DFT results

Task: estimate the harmonic transition-state theory on RPBE//rev-vdW-DF2 result for the formation of Mo(C6H6)(CO)2* and CO* from Mo(C6H6)(CO)3* on molybdenum (110) precovered with NH at an areal density of 9.1 × 10¹⁴ cm⁻² (A = 1.75 nm²) (remark: the layer rearranges into a lower form than its reference; the barrier may be too high, as the path starts above the reactants' lowest state; counts from the reactant's rearranged layer; the top may be too high, as its layer is in a higher form than the reactant's; may be too fast, as any rise to the separated fragments isn't counted).
Answer: log10 of the forward rate constant in s⁻¹ (200 °C) -0.5, log10 of the forward rate constant in s⁻¹ (300 °C) 1.8 and log10 of the forward rate constant in s⁻¹ (400 °C) 3.4